Computed values

the gas-phase ligand exchange SiH2Cl2 + AlI3 → SiH2ClI + AlClI2
functional: transition-state theory with Eckart tunneling on ωB97M-V//ωB97X-D3(BJ)
remark: not checked against measurements
log10 of the rate constant in cm³ molecule⁻¹ s⁻¹ (100 °C, high-pressure limit): -21.3
log10 of the rate constant in cm³ molecule⁻¹ s⁻¹ (200 °C, high-pressure limit): -20.0
log10 of the rate constant in cm³ molecule⁻¹ s⁻¹ (300 °C, high-pressure limit): -19.1
log10 of the rate constant in cm³ molecule⁻¹ s⁻¹ (400 °C, high-pressure limit): -18.4

zirconium [P6_3/mmc, hexagonal], Cr solute atom at an Zr lattice site near the I2 SF on (0001)
functional: r2SCAN
remark: this method missed its lab check
change in the fault energy per 1% of sites (estimated for a dilute random solution): -7.3 mJ/m²

2H-WS2 [P63/mmc], Ir on W's site
functional: r²SCAN+rVV10
remark: the spin is unsure
unpaired electrons (charge +1): 0.0
unpaired electrons (charge 0): 1
unpaired electrons (charge -1): 0.0
local moment on the Ir atom (charge 0, in its PAW sphere): 0.15 μB

pristine Ru(0001), reaction HfCpCl3 → Hf(C5H5)Cl2* + Cl* (HfCpCl3 = trichloro(cyclopentadienyl)hafnium) at a full inhibitor layer of bis(dimethylamino)dimethylsilane (bound by SiMe2(NMe2)2 → SiC6H17N2* + ½ H2; 1.9 per nm²), 1.57 nm² surface unit cell, gas-phase pressure of 10 Pa
functional: transition-state theory on r²SCAN+rVV10
remark: not checked against measurements; from a constrained structure, not a true saddle; the inhibitors move aside, over an unknown barrier; the top may be a constrained point on the way into the layer; with estimated vibrations
log10 of the prefactor of the reaction from the adsorbed state in s⁻¹ (250 °C): 12.4
log10 of the rate constant of the reaction from the adsorbed state in s⁻¹ (250 °C): 3.0

bare Cu(111), MoCl5 adsorbed on a full inhibitor layer of butanethiol (bound by BuSH → C4H9S* + ½ H2; 6.1 per nm²), 1.48 nm² cell, gas at 10 Pa
functional: transition-state theory on r²SCAN+rVV10
remark: not checked against measurements; the adsorbed precursor is ionized, so this holds only at about one per cell; with estimated vibrations
log10 of the equilibrium fractional coverage by the intact molecule, ignoring reactions (400 °C): -4.3

H interstitial defect in a low-density amorphous InGaZnO4 network (4.75 g cm⁻³), 168-atom supercell, sample 2, EF at the CBM, referenced to ½H2
functional: HSE06 (relaxed in HSE06)
remark: a learned potential made the glass; not checked against measurements
formation energy at the most stable site (charge +1): -1.01 eV
formation energy at the most stable site (charge -1, counting only the hydride at -1): 0.26 eV

amorphous In-Ga-Zn oxide (In:Ga:Zn = 5:1:3), In atom (neighbours O at 2.14, 2.18, 2.27, 2.28, 2.31 and 2.33 Å; nearest metal In at 3.15 Å; 4.12 Å from the defect) at an O vacancy (charge +1; the missing O was bonded to 4 In; nearest metals In at 2.0 Å, In at 2.0 Å, In at 2.3 Å, In at 3.6 Å and In at 3.7 Å)
functional: r2SCAN
remark: a learned potential made the glass; it may ionize in a larger cell; this form is never the stable one in HSE06
net s spin on the atom (in its PAW sphere): 0.004 electrons
net p spin on the atom (in its PAW sphere): 0.000 electrons
net d spin on the atom (in its PAW sphere): 0.001 electrons

wz-AlN with a cation-site Gd concentration of 16.7%, (0001) film, in-plane biaxial strain +2%, a single quasi-random Al40Gd8N48 configuration
functional: r2SCAN
remark: not checked against measurements
lattice constant a: 3.297 Å
lattice constant c: 5.037 Å

Ru substituting for Ta in amorphous Cu50Ta50, averaged over the different sites
functional: RPBE on r²SCAN geometries
remark: not checked against measurements; a learned potential made the glass; only 2 sites gave a value
substitution energy (against bulk Ru and bulk Ta): -0.47 eV

the aqueous equilibrium [Cu(OH)3(H2O)] ⇌ [Cu(OH)4]⁻ + H⁺
functional: DLPNO-CCSD(T)/CBS//B3LYP-D4 plus ωB97M-V/SMD solvation with no outer waters and a literature proton hydration energy
remark: the same calculation in ωB97M-V/SMD missed its lab check; the method's mean absolute error on like measurements is 4.4 log units; a large T1 diagnostic
pKa at 25 °C: 5.1

molybdenum hemicarbide [Pbcn, orthorhombic], Co(C)
functional: optB86b-vdW on r²SCAN geometries
remark: not checked against measurements
solution energy (against bulk Co and diamond): 3.85 eV

amorphous In-Ga-Zn oxide (In:Ga:Zn = 2:1:3), O atom (bonded to 2 In and 1 Zn; to 2 In and 2 Zn without the defect; 3.15 Å from the defect) at an O vacancy holding one H (charge +1; as H on metal; the missing O was bonded to 1 In, 1 Ga and 2 Zn; nearest metals Ga at 1.8 Å, Zn at 2.0 Å, Zn at 2.4 Å, In at 2.6 Å and Zn at 3.5 Å)
functional: r2SCAN
remark: such values missed their lab check; a learned potential made the glass
quadrupole coupling C_Q of ¹⁷O: 3.86 MHz
field-gradient asymmetry η: 0.35

L12 TiIr3
functional: RPBE
remark: not checked against measurements
squared Drude plasma energy: 33.7 eV²

4H-carborundum [P6_3mc, hexagonal], nearest-neighbor Cl(C)–H(i) pair, S = 1/2 defect in 4H, Q = -1, occupying C_h, ~C1 symmetry
functional: PBEsol on HSE06 geometries
net spin on all the C atoms: 0.34 electrons
net spin on all the Cl atoms: 0.02 electrons
net spin on all the H atoms: 0.00 electrons
net spin on all the Si atoms: 0.64 electrons

gaseous SiH3Ph, name: phenylsilane
functional: ωB97M-V//ωB97X-D3(BJ)
C 2p share of the orbital emptied by vertical ionization: 93 %
H 1s share of the orbital emptied by vertical ionization: 5 %
root-mean-square radius of the orbital emptied by vertical ionization: 2.0 Å

the aqueous oxidation of the Ge-Si bond of GeH(SiH3)F-SiH3 (a cluster model of SiGe) by H2O2, 3 further explicit waters, etchant at 1 mol/L, an alternative to the lowest path found, multistep oxidation
functional: ωB97M-V/SMD//B3LYP-D4
remark: this method missed its lab check; ωB97M-V's barriers for Ge and SiGe are far above those from measured etch rates
Gibbs energy barrier at 25 °C (largest rise from the reactants or any minimum reached first): 102.3 kJ/mol